Crystal	Symmetry	Case	Theory	Remark	Result
bare Ru(0001)	-	reaction CCTBA → C12H9Co2O6* + H* (by C-H scission; CCTBA = dicobalt hexacarbonyl tert-butylacetylene), 1.01 nm² cell	optB88-vdW//r2SCAN+rVV10	r2SCAN+rVV10 missed its lab check on barriers	apparent activation energy relative to the separated reactants -5.57 eV
atomic O adsorbed on Ni/Si-terminated NiSi(010) (axes b < a < c)	-	-	RPBE//rev-vdW-DF2	the same calculation in rev-vdW-DF2 missed its lab check	formation energy (reference species: H₂O(g), H₂(g)) -0.88 eV
intermetallic Mg₃Au	P6₃cm	r2SCAN-relaxed structure	LAK	-	a-axis ρ₀λ figure of merit in the constant-mean-free-path approximation 15.1 ×10⁻¹⁶ Ω m²; resistivity–mean free path product for transport along c, constant-λ approximation 19.7 ×10⁻¹⁶ Ω m²; ρλ (constant λ, from direction-averaged σ) 16.4 ×10⁻¹⁶ Ω m²
bare W(110)	-	surface W atom (bonded to 10 W, and to Si of the adsorbate; level with the adsorbate-free surface's top heavy atom) beside reacted SiHCl3 (split into Cl2HSi (on W) and Cl (on W)), coverage 0.88 per nm²	PBEsol ΔSCF on r2SCAN+rVV10 geometries	its lab check passed, but had no case like this; other products may be lower	binding energy of the W 4f7/2 photoemission line (zero at the Fermi level, calibrated using one measured line) 31.23 eV; W 4f7/2 binding energy shift relative to the substrate peak -0.16 eV
CrB-type ScSi	-	(011) surface orientation, in-plane transport direction orthogonal to [100], no grain boundaries, purely diffuse surface scattering	r2SCAN + a Boltzmann size-effect model	not checked against measurements; its bulk resistivity comes from a calculation that missed its lab check	square-wire resistivity at 295 K and 5 nm linewidth 91.2 μΩ·cm; square-wire resistivity at 295 K and 10 nm linewidth 58.0 μΩ·cm; square-wire resistivity at 295 K and 20 nm linewidth 41.8 μΩ·cm
amorphous phase of In-Ga-Zn-O with 2:2:1 cation stoichiometry	-	O atom (neighbours Ga at 1.88 Å (which has 4 O), In at 2.08 Å (4 O), In at 2.15 Å (6 O), In at 2.40 Å (6 O)), quenched structure 3, no defects, broadening of 1 eV, energy axis shifted so the ZnO peak matches experiment	r2SCAN with a full core hole	such values missed their lab check; a learned potential made the glass	O K-edge absorption onset at a cross section of 0.25 Mb 532.01 eV; O K-edge XAS intensity-weighted average energy (IWAE, 528–548 eV) 538.64 eV; E_peak (O K-edge XAS, peak 1 of 3) 533.2 eV; photon energy of O K-edge absorption peak 2 of 3 538.4 eV; O K-edge XAS peak energy E_peak (3rd of 3) 541.1 eV
gas-phase dissociation WOCl4(NHMe2)⁺ (in loosely held pieces) → WCl4(NHMe2) + O⁺	-	-	ωB97M-V//ωB97X-D3(BJ)	not checked against measurements	0 K dissociation energy 10.47 eV
MoN(CO)₂* on the Mo/N-terminated β-Mo₂N(001) surface	-	-	rev-vdW-DF2	some starts fell apart, so it may be short-lived	Mo–O bond distance in the adsorbate 2.27 Å; maximum C-O bond length within the adsorbate 1.26 Å; Mo–N bond distance in the adsorbate 1.90 Å
non-crystalline SiO₂ with 4.1 surface OH groups per square nanometer	-	H2O adsorbed on a full inhibitor layer of benzotriazole (bound by benzotriazole + OH* → C6H4N3* + H2O; 2.1 per nm²), 1.45 nm² supercell, gas pressure 10 Pa	transition-state theory on r2SCAN+rVV10	this method missed its lab check on layers' densities and losses; one patch of a glass that a learned potential made; the slab has a lower form	log10 of the equilibrium fractional coverage by the intact molecule at 250 °C, ignoring reactions -5.9
polar Pca2₁ ZrO₂ containing Sc on 6.25% of cation sites together with compensating O-site vacancies on 1.56% of O sites	-	on a (111) polar-phase template at +1% epitaxial strain, in its own energetically favored orientation, one Zr₃₀Sc₂O₆₃ quasirandom configuration	DFT-r2SCAN	not checked against measurements	shortest lattice parameter of the pseudocubic cell 5.086 Å; length of the middle pseudocubic axis 5.129 Å; largest pseudocubic lattice parameter 5.296 Å
O/TiN(111) (1 ML in bulk-continuation N sites, 1/3 of the O present as OH)	-	N atom (in H5N2, which has no bond to the surface; bonded to 2 H and N; donating an H bond to O) of reacted N2H4 (turned into H5N2 (with H from the slab, with no bond to the surface)), surface coverage 1.08 nm⁻²	PBEsol ΔSCF on r2SCAN+rVV10 geometries	not checked against measurements; an idealized termination; other products may be lower; the hole is probably overscreened in this small cell; a charge-transfer final state, so the main line may lie higher	N 1s core-level shift (CLS) referenced to N with 2 H and one N as neighbors in the free N₂H₄ molecule, with the surface's pre-adsorption work function added -1.13 eV
Ge-Si bond oxidation in an aqueous medium with ClO⁻ as the oxidant (SiGe represented by a Ge(SiH₃)(OH)₂-SiH₃ cluster)	-	3 more waters included explicitly, 1 mol dm⁻³ etchant, oxidation proceeds stepwise	LC-ωPBE-D3(BJ)/SMD//B3LYP-D4	this method missed its lab check; ωB97M-V's barriers for Ge and SiGe are far above those from measured etch rates	ΔG‡ at 25 °C (maximum rise in G from the reactants or any prior minimum) 63.2 kJ/mol; log₁₀(k_TST/s⁻¹) per bond (25 °C, [etchant] = 1 M) 1.7
gaseous Si(CH3)(OSiH3)3	-	-	ωB97X-D3(BJ)	-	dipole moment 0.15 D
CH2 adsorbed on Pt(111)	-	-	r2SCAN+rVV10//rev-vdW-DF2	the same calculation in rev-vdW-DF2 missed its lab check	formation energy (reference species: CH₄(g), H₂(g)) 0.69 eV
aqueous reaction Si(OH)₃-NH₂ + F⁻ (Si–N cleavage, SiN_x cluster model)	-	3 additional explicit H₂O, etchant at 1 mol L⁻¹, alternative pathway (associative) rather than the lowest found	ωB97M-V/C-PCM//B3LYP-D4	this method missed its lab check; ωB97M-V's Si-N barriers are far below those from measured etch rates	ΔG‡ at 25 °C (maximum rise in G from the reactants or any prior minimum) 67.7 kJ/mol
α-Al2O3	R-3c	Ge on Al's site next to interstitial H, charge 0, C3 symmetry, local vibrational mode: the highest of 2, mainly a stretch of Ge-H	DFT-r2SCAN	-	harmonic wavenumber ν̃ 2354 cm⁻¹; ω_harm (defect H → D) 1677 cm⁻¹
HfZrO₄ (hafnium zirconium oxide)	Pc	Hf-site Ti, polar orthorhombic phase, Hf and Zr in alternate (001) planes, charge -1, spin 1/2, about C1 symmetry, nucleus: Zr with 7 O at 2.05 to 2.25 Å, 3.42 Å from the atom with the most spin	DD-PBE0 on HSE06 geometries	hardly checked against measurements for such a metal; the isotropic part lacks core polarization	anisotropic component (A∥ − A_iso)/2 of the ⁹¹Zr hyperfine tensor 0.21 MHz
La/Mo co-doped tetragonal HfO₂ (P42/nmc) with 6.25% La and 3.12% Mo on the cation sites	-	cell and ions relaxed to zero stress, single Hf₂₉La₂MoO₆₄ SQS cell	DFT-r2SCAN	the same calculation in r2SCAN+rVV10 missed its lab check; the tetragonal cell is distorted, and is tetragonal only on average	mean static relative permittivity at constant strain 37.1; lowest principal static dielectric constant at constant strain 22.6; intermediate principal static dielectric constant (strain-clamped) 40.1; highest principal static k value at fixed strain 48.6
a shorted capacitor of tetragonal (P4mm) KNbO3 (001) between Ag(001) electrodes	-	16 cation planes thick, ending in NbO2 below and KO above, fcc Ag strained to fit the film, abrupt single-domain model, polarized toward the top interface, reached by spontaneous reversal from the opposite polarity, planes counted from the interface that the polarization points away from	r2SCAN+rVV10	not checked against measurements	out-of-plane polar off-centering of cations relative to anions in cation plane 1 0.25 Å; out-of-plane polar off-centering of cations relative to anions in cation plane 2 0.17 Å; out-of-plane polar off-centering of cations relative to anions in cation plane 3 0.22 Å; out-of-plane polar off-centering of cations relative to anions in cation plane 4 0.15 Å; out-of-plane polar off-centering of cations relative to anions in cation plane 5 0.20 Å; out-of-plane polar off-centering of cations relative to anions in cation plane 6 0.15 Å
bulk Cu2O	Pn-3m	etch reaction 1/2 Cu2O(s) + Hacac(g) → Cu(acac)(g) + 0.5 H2O(g)	RPBE//r2SCAN+rVV10	only r2SCAN+rVV10 has a lab check's verdict	net reaction energy per atom removed 1.25 eV
an isolated pair of neutral Si and Lu atoms	-	lowest electronic state found, spin-unrestricted	scalar-relativistic Hartree-Fock	unlike r2SCAN's	net unpaired electron count at an internuclear distance of 0.3 Å 3; net unpaired electron count at an internuclear distance of 0.8 Å 5; net unpaired electron count at an internuclear distance of 0.9 Å 5; net unpaired electron count at an internuclear distance of 2.2 Å 3
H atom transfer from adsorbed CH₃C to the Si-terminated NiSi₂(111) surface, leaving CH₂C*	-	-	r2SCAN+rVV10//rev-vdW-DF2	not checked against measurements	energy change of the surface reaction, each species adsorbed on its own -0.16 eV
bare Cu(111)	-	MoO2Cl2 adsorbed on a full inhibitor layer of acetic acid (bound by AcOH → C2H3O2* + ½ H2; 6.7 per nm²), 1.48 nm² cell, gas at 10 Pa	transition-state theory on optB88-vdW//r2SCAN+rVV10	not checked against measurements; with estimated vibrations	log10 of the equilibrium fractional coverage by the intact molecule at 400 °C, ignoring reactions -9.1
InGaZnO₄ (indium gallium zinc oxide)	P2/m	pair made of In-site Sn and an In vacancy, Ga and Zn ordered in rows, charge -2, on the In site with 6 O at 2.15 to 2.21 Å and the In site with 6 O at 2.17 to 2.23 Å, atom: O with 1 Zn at 1.88 Å and 2 In at 2.06 Å, 2.4 Å from the defect	r2SCAN ΔSCF	such values missed their lab check	O 1s XPS chemical shift vs. the equivalent site in the defect-free crystal -1.56 eV; O 1s XPS chemical shift vs. the mean of all oxygen sites in the defect-free crystal -1.80 eV; O 1s initial-state CLS vs. the equivalent site in defect-free bulk -1.69 eV; screening contribution to the O 1s binding-energy shift with respect to the corresponding site in the pristine crystal 0.13 eV